Simulation summary

When the reaction of [TeF(OH)₃(H₂O)] with HF in water to give [TeF₂(OH)₂] and 2 H₂O is calculated with ωB97M-V/C-PCM//B3LYP-D4 with no outer waters (remark: not checked against measurements, and ωB97M-V/SMD's mean absolute error on binding constants is 8.1 log units), the log_10 K (25 °C) is 6.1.
We ran PBE0-D3(BJ)/SMD//B3LYP-D4 with no outer waters on the substitution step from [CrO₂(O₂)(OH)]⁻ to [CrO(O₂)₂(OH)]⁻ in water (H₂O₂ consumed, H₂O released) (ligand, in any protonation state: peroxide) (remark: not checked against measurements, and ωB97M-V/SMD's mean absolute error on binding constants is 8.1 log units) and found that its log_10 K (25 °C) is 2.5.
We ran PBE0-D3(BJ)/SMD//B3LYP-D4 with 12 explicit outer waters on the substitution step from [MoO₂(HPO₄)(OH)(H₂O)₂]⁻ to [MoO₂(H₂PO₄)₂(OH)(H₂O)]⁻ in water (H₃PO₄ consumed, H₂O released) (ligand, in any protonation state: phosphate) (remark: not checked against measurements, and ωB97M-V/SMD's mean absolute error on binding constants is 1.8 log units) and found that its log_10 K (25 °C) is -2.1.
When the aqueous equilibrium [TaO(OH)3(H2O)2] + C3H7NO3 ⇌ [Ta(C3H6NO3)(OH)4] + 2 H2O (ligand, in any protonation state: L-serinate) is calculated with ωB97M-V/C-PCM//B3LYP-D4 with no outer waters (remark: not checked against measurements, and ωB97M-V/SMD's mean absolute error on binding constants is 8.1 log units), the log_10 K (25 °C) is 12.7.
When the aqueous equilibrium [Sn(HO2)(OH)5]²⁻ + H2O2 ⇌ [Sn(HO2)2(OH)4]²⁻ + H2O (ligand, in any protonation state: peroxide) is calculated with ωB97M-V/C-PCM//B3LYP-D4 with no outer waters (remark: not checked against measurements, and ωB97M-V/SMD's mean absolute error on binding constants is 8.1 log units), the log_10 K (25 °C) is 3.0.
When [Si(C₂O₄)(OH)₄]2- + C₂H₂O₄ = [Si(C₂O₄)₂(OH)₂]2- + 2 H₂O (aqueous) (ligand, in any protonation state: oxalate) is calculated with ωB97M-V/SMD//B3LYP-D4 with 12 explicit outer waters (remark: not checked against measurements, and ωB97M-V/SMD's mean absolute error on binding constants is 1.8 log units), the log_10 K (25 °C) is 12.0 and the standard reaction Gibbs energy at 25 °C is -68.5 kJ mol⁻¹.
When the aqueous equilibrium [TaO(OH)3(H2O)2] + H3P2O7⁻ + H⁺ ⇌ [Ta(H2P2O7)(OH)3(H2O)] + 2 H2O (ligand, in any protonation state: pyrophosphate) is calculated with r²SCAN-D4/SMD//B3LYP-D4 with 12 explicit outer waters (remark: not checked against measurements, and ωB97M-V/SMD's mean absolute error on binding constants is 1.8 log units; a species often fell apart among outer waters), the log_10 K (25 °C) is 3.8.
We ran ωB97M-V/SMD//B3LYP-D4 with no outer waters on the reaction of [TaO(OH)₃(H₂O)₂] with C₅H₂F₆O₂ in water to give [Ta(C₅HF₆O₂)(OH)₄] and 2 H₂O (ligand, in any protonation state: hexafluoroacetylacetonate) (remark: not checked against measurements, and ωB97M-V/SMD's mean absolute error on binding constants is 8.1 log units) and found that its log_10 K (25 °C) is 9.2 and its standard reaction Gibbs energy at 25 °C is -52.4 kJ mol⁻¹.